Calculated properties

Crystal	Space group	Case	Functional	Remark	Result	observed
a-HfO2 with a surface OH coverage of 6.7 per nm²	-	reaction C3H9Si* + H2O → C3H10OSi + H* at a full inhibitor layer of hexamethyldisilazane (bound by SiMe3(NHSiMe3) + H* → SiC3H9* + SiC3H11N; 2.5 per nm²), 1.19 nm² cell, gas at 10 Pa	transition-state theory on HSE06-D3(BJ)//r2SCAN+rVV10	r2SCAN+rVV10 missed its lab check on layers' densities and losses; one patch of a glass that a learned potential made; with estimated vibrations	log10 of the net rate per site in s⁻¹ at 150 °C, for this reaction in the absence of competing ones -14.3; log10 of the net rate per site in s⁻¹ at 250 °C, for this reaction in the absence of competing ones -11.5; log10 of the net rate per site in s⁻¹ at 350 °C, for this reaction in the absence of competing ones -9.6; log10 of the net rate per site in s⁻¹ at 450 °C, for this reaction in the absence of competing ones -8.2	-
cubic Mo(322) surface	Im-3m	unreconstructed, vicinal to (211)	PBEsol	not checked against measurements	work function 4.06 eV	Mo (Im-3m): work function 4.24 eV (mean of literature values)
the reaction Ru(C2H5)Cp(CO)2* + H* → Ru(C2H5)(CO)2* + CpH* on Ru(0001)	-	-	r2SCAN+rVV10//rev-vdW-DF2	the same calculation in rev-vdW-DF2 missed its lab check; only an estimate, as no saddle converged	activation barrier from reactants adsorbed at infinite separation 1.08 eV	-
am-Ga2O3	-	Ga atom (neighbours O at 1.84, 1.89, 1.95, 1.97 and 2.20 Å; nearest metal Ga at 2.74 Å; 4.44 Å from the defect) at an O vacancy (charge +1; the missing O was bonded to 3 Ga; nearest metals Ga at 1.7 Å, Ga at 1.9 Å, Ga at 2.1 Å, Ga at 3.0 Å and Ga at 3.5 Å)	r²SCAN	not checked against measurements; a learned potential made the glass; this method's Ga and In couplings were 30 to 70% too small in two measured radicals; the isotropic part lacks core polarization; this form is never the stable one in HSE06	A_iso(⁶⁹Ga) 74.3 MHz; ⁶⁹Ga principal hyperfine coupling (smallest in magnitude) 70.8 MHz; ⁶⁹Ga HFC tensor principal value of intermediate magnitude 71.1 MHz; ⁶⁹Ga hyperfine principal value (largest in magnitude) 81.0 MHz	-
bare Si(001)-(2×1) surface, biaxial strain +3.0%	-	reaction 2 Sb (top layer) → Sb2(g) + a dimer vacancy (desorption of a group V dimer) at the two atoms of one dimer (bare Sb and bare Sb), 2.51 nm² cell	HSE06-D3(BJ)//r2SCAN+rVV10	not checked against measurements; no saddle was found	activation energy 6.39 eV	-
amorphous In-Ga oxide (In:Ga = 3:1)	-	O atom (of a hydroxyl; neighbours In at 2.18 Å (which has 5 O), In at 2.25 Å (5 O), In at 2.29 Å (6 O); H at 1.007 Å; 1.01 Å from the defect) at interstitial H (charge +1; as a hydroxyl; nearest metals In at 2.5 Å, In at 2.7 Å, In at 2.7 Å, Ga at 2.8 Å and Ga at 2.9 Å), 1 eV broadening, energy scale calibrated to ZnO's measured peak	r2SCAN with half a core hole	not checked against measurements; a learned potential made the glass; includes a lasting rearrangement of the glass	oxygen K-edge photoabsorption cross section at peak 1 of 3 1.03 Mb; X-ray absorption cross-section σ at the 2nd of 3 O K-edge peaks 1.37 Mb; O K-edge XAS peak height (absolute cross section, 3rd of 3 peaks) 0.46 Mb	-
gaseous MoMe(CO)	-	name: carbonyl(methyl)molybdenum	ωB97X-D3(BJ)	-	smallest molybdenum–carbon internuclear separation (central atom to ligand) 2.153 angstrom; largest Mo–C separation between centre and ligand 2.181 angstrom; bond angle ∠(C–Mo–C) 180 °	-
unsupported (110) nanosheet comprising 8 cationic layers of m-ZrO2 (P21/c)	-	with 2 H2O taken up on each face per 39 Å² cell	one-shot HSE06 on r2SCAN+rVV10 orbitals and geometries	not checked against measurements; sensitive to the arrangement of H	ionisation energy change ΔIE from the bare film (bulk band-edge reference, two-face average) -0.23 eV	-